## S₂W in P6₃/mmc, 2H phase, sheared along [21̄1̄0] on (0001), remaining stresses zero
r²SCAN+rVV10 results
separation of the tungsten–sulfur neighbours most extended by the load when sheared to 0% strain: 2.406 angstrom
separation of the tungsten–sulfur neighbours most extended by the load when sheared to 1.4% strain: 2.407 angstrom
separation of the tungsten–sulfur neighbours most extended by the load when sheared to 3.5% strain: 2.407 angstrom
separation of the tungsten–sulfur neighbours most extended by the load when sheared to 5.2% strain: 2.408 angstrom
separation of the tungsten–sulfur neighbours most extended by the load when sheared to 6.1% strain: 2.408 angstrom
separation of the tungsten–sulfur neighbours most extended by the load when sheared to 7% strain: 2.408 angstrom